First-principles data

rhombohedral HfMnMg₂O₆ (R3); r²SCAN+U; bulk modulus divided by modulus of rigidity: 1.75; compressional wave velocity: 7.49 km/s; transverse elastic wave velocity v_t: 4.27 km/s; average speed of sound: 4.75 km/s; Debye temperature (Θ_D): 647 K; theoretical minimum κ_L: 1.9 W/mK
triclinic C₄H₁₆Br₃CeO₄ (P1̄); r²SCAN+rVV10; bulk modulus divided by modulus of rigidity: 2.63; compressional wave velocity: 2.89 km/s; transverse elastic wave velocity v_t: 1.45 km/s; average speed of sound: 1.63 km/s; Debye temperature (Θ_D): 213 K; theoretical minimum κ_L: 0.62 W/mK